Al in place of Ti at the coincidence-lattice heterointerface of C54 TiSi2(001) and N-terminated wurtzite AlN(000-1), one solute atom per 0.79 nm², matched at 4:9 surface cells, rotated by 0.1°, AlN strained by 2.5% and 1.9%, with a the shortest axis and c the longest
functional: DFT-PBEsol
remark: not checked against measurements; an idealized interface, with no sites tried inside the AlN
lowest segregation energy, referenced to a substitutional site in bulk TiSi2 (negative values favour segregation): -2.05 eV

Si-site Co at the (113) twin boundary in the C54 phase of TiSi2, substituting for Si 0.4 Å from the boundary plane, one solute atom per 0.72 nm², with a the shortest axis and c the longest
functional: DFT-r2SCAN
remark: not checked against measurements; the solute relaxes over 1 Å off that site
energy change on moving the solute from a substitutional site in bulk TiSi2 to the segregation site: -1.82 eV